Simulation summary

[HSE06] quartz (silicon dioxide) (P3221, trigonal), phosphorus dopant on a silicon site adjacent to a phosphorus dopant on a silicon site, spin magnetic moments of 1 and 0 μB in charge states +1 and 0, respectively (remark: one charge is never the lowest (negative U)): ΔQ (+1/0) = 4.46 amu^½ Å, maximum atomic displacement between charge states +1 and 0 = 0.65 Å